First-principles data

PBE0@PBE predicts that a sheet of As2Se3 has a computed minimum direct band gap of 1.945 eV. GGA-PBE predicts that Ge7Si3 [R3m] has a computed minimum direct band gap of 0.391 eV.